Simulation summary

At the PBEsol ΔSCF on r2SCAN+rVV10 geometries level, a C atom (in a molecule with no bond to the surface; bonded to 3 H and O; one of 3 alike) of intact adsorbed SiPh(OMe)3 on am-SiO2 with a surface concentration of 4.1 Si-CH3 moieties per nm² (coverage 0.69 × 10¹⁴ cm⁻²) (remark: not checked against measurements; one small patch, and a learned potential made the glass) shows a core-level C 1s binding-energy shift (relative to C bonded to 3 H and O in gaseous SiPh(OMe)3) of -0.65 eV.

At the ωB97M-V//ωB97X-D3(BJ) level, the gas-phase abstraction Ni(EtCp)2 + OH → Ni(cyclo[C(CHCH3)CHCHCHCH])(EtCp) + H2O (remark: this method missed its lab check on transition metals' reaction enthalpies) shows a reaction enthalpy at 298 K of -141.6 kJ/mol, a Gibbs energy of reaction at 100 °C and 1 bar of -140.7 kJ/mol, a Gibbs energy of reaction at 200 °C and 1 bar of -140.7 kJ/mol, a Gibbs energy of reaction at 300 °C and 1 bar of -140.6 kJ/mol and a Gibbs energy of reaction at 400 °C and 1 bar of -140.5 kJ/mol.

According to RPBE//rev-vdW-DF2, Co(NO) on CoSi2(111) with Si termination and an Co precoverage of 2.7 per nm² (1.12 nm² surface supercell) (remark: the same calculation in rev-vdW-DF2 missed its lab check on clean surfaces; the program warned about an electronic state) has a formation energy (against Co(s), NH3(g), H2O(g) and H2(g)) of 1.68 eV and a change in adsorption energy from the clean surface (positive if weaker) of 0.38 eV.

At the RPBE level, Ir cluster with 6 atoms on Ir(111) (minimum-energy configuration found, non-reacted with the surface) (remark: the same calculation in r2SCAN+rVV10 missed its lab check; a larger cell may hold a lower, longer shape) shows an energy to split into adsorbed clusters of 4 and 2 atoms of 2.20 eV.

According to HSE06+rVV10 on r2SCAN+rVV10 geometries, single Co atom on freestanding monolayer 1H-WS2 with one W and three adjacent S atoms removed from the upper face (remark: the same calculation in r2SCAN+rVV10 missed its lab check) has a binding energy (at its deepest site, against the free atom, positive if bound) of 4.33 eV, an energy relative to the free atom (at the transition state for passing through) of -4.24 eV, an energy relative to an adatom on the pristine sheet (at its deepest site) of -3.20 eV and an energy relative to an adatom on the pristine sheet (at the transition state for passing through) of -3.11 eV.

At the PW6B95-D3(BJ)//ωB97X-D3(BJ) level, the reactant complex of the gas-phase reaction Si(CH3)2(N(CH3)2)2 + Si(OH)2(OSiH3)2 → Si(CH3)2(N(CH3)2)(OSi(OH)(OSiH3)2) + HN(CH3)2 (singlet; second reactant: a molecular model of a geminal silanol; surface modeled: silica) (remark: not checked against measurements) shows an enthalpy at 298 K relative to the separated reactants of -45.5 kJ/mol.

According to scalar-relativistic Hartree-Fock, the magnesium–iodine neutral-atom pair in isolation (lowest-lying state found, measured from the free-atom dissociation limit) (remark: not checked against measurements) has an interaction energy (0.5 Å apart) of 1222.8 eV, an interaction energy (0.6 Å apart) of 724.8 eV, an interaction energy (0.7 Å apart) of 453.8 eV, an interaction energy (0.8 Å apart) of 281.0 eV, an interaction energy (0.9 Å apart) of 176.2 eV and an interaction energy (1 Å apart) of 114.2 eV.

At the ωB97M-V/SMD//B3LYP-D4 level, the first transition state in the aqueous cleavage of the Ge-Ge bond of Ge(GeH3)2(OH)-GeH3 (a cluster model of germanium) by HF2⁻ (3 further explicit waters, etchant at 1 mol/L, direct path with no adduct; at this point: Ge-F forms and Ge-Ge breaks) shows a Ge-Ge Wiberg bond order (bond to the leaving group) of 0.15, an intrinsic atomic orbital charge on the central Ge of 0.90 e, an intrinsic atomic orbital charge on the leaving Ge of -0.37 e and a Ge-F Wiberg bond order (forming bond) of 0.51.